Hf6MnSi2 [P-62m] | r2SCAN+SOC | MAE per unit volume -1.06 MJ/m³ | magnetic anisotropy energy (MAE) -1.1 meV per magnetic atom
ZrNiPt6 [C2/m] | r2SCAN+SOC | MAE per unit volume 1.30 MJ/m³ | magnetic anisotropy energy (MAE) 1.0 meV per magnetic atom
VGaAsO [P4/nmm] | r2SCAN+SOC | MAE per unit volume -0.18 MJ/m³ | magnetic anisotropy energy (MAE) -0.079 meV per magnetic atom
Hf2MnGa3 [P6_3/mmc] | r2SCAN+SOC | MAE per unit volume 1.12 MJ/m³ | magnetic anisotropy energy (MAE) 0.69 meV per magnetic atom
Rh2Pt9Zn [P4/mmm] | r2SCAN+SOC | MAE per unit volume -1.06 MJ/m³ | magnetic anisotropy energy (MAE) -0.59 meV per magnetic atom
TiCoGe [P-62m] | r2SCAN+SOC | MAE per unit volume -0.18 MJ/m³ | magnetic anisotropy energy (MAE) -0.045 meV per magnetic atom
Ti2MnCo3 [P-3m1] | r2SCAN+SOC | MAE per unit volume -0.074 MJ/m³ | magnetic anisotropy energy (MAE) -0.0088 meV per magnetic atom
W4Cr9 [R-3m] | r2SCAN+SOC | MAE per unit volume -2.83 MJ/m³ | magnetic anisotropy energy (MAE) -1.5 meV per magnetic atom
Co5Pd [C2/m] | r2SCAN+SOC | MAE per unit volume 0.70 MJ/m³ | magnetic anisotropy energy (MAE) 0.061 meV per magnetic atom | magnetic anisotropy field HK 1.1 T | magnetic hardness parameter κ 0.58 | upper bound on (BH)_max 522 kJ/m³
Sc5Fe2Cu [I4/mcm] | r2SCAN+SOC | MAE per unit volume 0.020 MJ/m³ | magnetic anisotropy energy (MAE) 0.0099 meV per magnetic atom
Ag2Cr2GeS6 [C2/m] | r2SCAN+SOC | MAE per unit volume 0.012 MJ/m³ | magnetic anisotropy energy (MAE) 0.0086 meV per magnetic atom
CoPt4Cu [P4/mmm] | r2SCAN+SOC | MAE per unit volume 0.24 MJ/m³ | magnetic anisotropy energy (MAE) 0.13 meV per magnetic atom
WCrNi14 [P4/mmm] | r2SCAN+SOC | MAE per unit volume -1.47 MJ/m³ | magnetic anisotropy energy (MAE) -0.32 meV per magnetic atom
MnRuAl2 [P4/mmm] | r2SCAN+SOC | MAE per unit volume 0.51 MJ/m³ | magnetic anisotropy energy (MAE) 0.17 meV per magnetic atom
YCrFe11 [Imm2] | r2SCAN+SOC | MAE per unit volume 0.38 MJ/m³ | magnetic anisotropy energy (MAE) 0.034 meV per magnetic atom | magnetic anisotropy field HK 0.58 T | magnetic hardness parameter κ 0.42 | upper bound on (BH)_max 494 kJ/m³
GdOAt [P4/nmm] | r2SCAN+SOC | MAE per unit volume -0.41 MJ/m³ | magnetic anisotropy energy (MAE) -0.19 meV per magnetic atom
ZrFe10Si2 [Immm] | r2SCAN+SOC | MAE per unit volume 0.17 MJ/m³ | magnetic anisotropy energy (MAE) 0.018 meV per magnetic atom | magnetic anisotropy field HK 0.26 T | magnetic hardness parameter κ 0.28 | upper bound on (BH)_max 295 kJ/m³
Ni5Zn [Pmmn] | r2SCAN+SOC | MAE per unit volume 0.11 MJ/m³ | magnetic anisotropy energy (MAE) 0.0090 meV per magnetic atom
Fe4ZnAl5 [Pmmm] | r2SCAN+SOC | MAE per unit volume 0.063 MJ/m³ | magnetic anisotropy energy (MAE) 0.013 meV per magnetic atom
Ba2V3F12 [P-1] | r2SCAN+SOC | MAE per unit volume 0.016 MJ/m³ | magnetic anisotropy energy (MAE) 0.0078 meV per magnetic atom
MgMn2Au9 [P4/mmm] | r2SCAN+SOC | MAE per unit volume 0.022 MJ/m³ | magnetic anisotropy energy (MAE) 0.014 meV per magnetic atom
Zr4Co3Ru [Pmmm] | r2SCAN+SOC | MAE per unit volume 0.0078 MJ/m³ | magnetic anisotropy energy (MAE) 0.0022 meV per magnetic atom
AlCmO3 [R-3c] | r2SCAN+SOC | MAE per unit volume 1.13 MJ/m³ | magnetic anisotropy energy (MAE) 0.37 meV per magnetic atom
Ti2MnGa [P4/mmm] | r2SCAN+SOC | MAE per unit volume -0.32 MJ/m³ | magnetic anisotropy energy (MAE) -0.12 meV per magnetic atom
TiCrCo [Imma] | r2SCAN+SOC | MAE per unit volume 0.069 MJ/m³ | magnetic anisotropy energy (MAE) 0.0084 meV per magnetic atom
V2Se3 [P1] | r2SCAN+SOC | MAE per unit volume 0.089 MJ/m³ | magnetic anisotropy energy (MAE) 0.029 meV per magnetic atom
TiCoNiRh [Pmmm] | r2SCAN+SOC | MAE per unit volume 0.56 MJ/m³ | magnetic anisotropy energy (MAE) 0.17 meV per magnetic atom | magnetic anisotropy field HK 3.6 T | magnetic hardness parameter κ 2.16 | upper bound on (BH)_max 30 kJ/m³
Cs3Rh2O4 [Cmcm] | r2SCAN+SOC | MAE per unit volume 0.44 MJ/m³ | magnetic anisotropy energy (MAE) 0.26 meV per magnetic atom
Ba2V3O8(OH) [P2_1/m] | r2SCAN+SOC | MAE per unit volume 0.040 MJ/m³ | magnetic anisotropy energy (MAE) 0.051 meV per magnetic atom
Rh3PdPt3 [R-3] | r2SCAN+SOC | MAE per unit volume 0.70 MJ/m³ | magnetic anisotropy energy (MAE) 0.15 meV per magnetic atom | magnetic anisotropy field HK 3.6 T | magnetic hardness parameter κ 1.93
Ni6ZnIn [P4/mmm] | r2SCAN+SOC | MAE per unit volume 0.014 MJ/m³ | magnetic anisotropy energy (MAE) 0.0014 meV per magnetic atom
Na2GdYO4 [I-4m2] | r2SCAN+SOC | MAE per unit volume 0.030 MJ/m³ | magnetic anisotropy energy (MAE) 0.020 meV per magnetic atom